Computed values

According to transition-state theory with Eckart tunneling on PW6B95-D3(BJ)//ωB97X-D3(BJ), the gas-phase reaction between SiH(CH3)3 and NH2 yielding SiH(CH2)(CH3)2 and NH3 by abstraction has a log10 rate constant (cm3 molecule-1 s-1, 100 °C, high-P limit) of -15.8, a log10 rate constant (cm3 molecule-1 s-1, 200 °C, high-P limit) of -15.3, a log10 rate constant (cm3 molecule-1 s-1, 300 °C, high-P limit) of -14.9 and a log10 rate constant (cm3 molecule-1 s-1, 400 °C, high-P limit) of -14.6.
At the detailed balance with unit sticking on RPBE//rev-vdW-DF2 level, CO2 adsorbed on Al-terminated NiAl(100) (remark: the same calculation in rev-vdW-DF2 missed its lab check on binding energies) shows a log10 k_des (s⁻¹) at 200 °C of 2.8, a log10 k_des (s⁻¹) at 300 °C of 5.2 and a log10 k_des (s⁻¹) at 400 °C of 6.9.
According to r2SCAN, 2 added H at a regular Ge-Ge bond near the GeO2/Ge(001) interface (1.1 Å deep in Ge, measured from interface 1) (remark: one site in one model; shallow levels aren't counted) has a stable defect charge state q from VBM to CBM of Ge of 0.00 e.
According to RPBE//rev-vdW-DF2, MoO2Br2 on the (321) surface of molybdenum precovered with 10.8 oxygen atoms per nm² (cell cross-section 1.11 nm^2) (remark: the same calculation in rev-vdW-DF2 missed its lab check on clean surfaces; the layer rearranges into a higher form than its reference, and a lower one may exist) has a binding energy to the surface (negative if bound) of -1.06 eV.
According to PBEsol on HSE06 geometries, the Si(Al)–V(N) center in wurtzite aluminum nitride in No. 186 (charge -3, spin 1/2, about Cs symmetry, nucleus: Si with 3 Al at 2.32 to 2.35 Å and 2 N at 2.65 to 2.66 Å, part of the defect and with the most spin) has an atomic spin population (Voronoi partitioning) of 0.360 electrons.
At the r2SCAN+rVV10 level, the reaction Si-O + H2O → Si-OH + H-O of one molecule with one Si-O bond in amorphous phase of TiSi2O6 (at one 1.66 Å bond of the attacked SiO4 unit, selected for low transition-state energy, the leaving O bridging 1 Si and 1 Ti at an angle of 142°) (remark: a learned potential made the glass; other bonds change too; rough, as the saddle's unstable mode wasn't resolved; counted from a lower form of the glass) shows a ΔZPE‡ relative to the separated gas molecule and glass host of 0.06 eV.
At the HSE06 level, the Mn(Zr) defect in monoclinic zirconia (charge +1, spin 2, about C1 symmetry, nucleus: O with 1 Mn at 1.89 Å and 3 Zr at 2.19 to 2.32 Å, 1.89 Å from the atom with the most spin) shows a smallest-magnitude principal value of the ¹⁷O hyperfine tensor of -0.63 MHz, an intermediate-magnitude principal value of the ¹⁷O hyperfine tensor of -0.97 MHz, a ¹⁷O principal hyperfine coupling constant (largest in magnitude) of 9.02 MHz and an A_iso^core(¹⁷O) of -1.21 MHz.
According to transition-state theory with Eckart tunneling on ωB97M-V//ωB97X-D3(BJ), the gas-phase abstraction reaction between Nb(N(CH3)2)5 and CH3 producing Nb(CH3NCH2)(N(CH3)2)4 plus CH4 (remark: not checked against measurements) has a log10 of the fraction of collisions leading to reaction at 100 °C (high-pressure limit) of -7.9, a log10 of the fraction of collisions leading to reaction at 200 °C (high-pressure limit) of -7.2, a log10 of the fraction of collisions leading to reaction at 300 °C (high-pressure limit) of -6.6 and a log10 of the fraction of collisions leading to reaction at 400 °C (high-pressure limit) of -6.2.